With r2SCAN, we obtain for Ge2O6Ti (P42/mnm) a bulk modulus K of 245 GPa.
Calculations on the (001) Ba3CuF48P8 surface (Amm2) with r2SCAN+rVV10 (remark: may be polar) yield a surface energy σ of 0.11 J/m².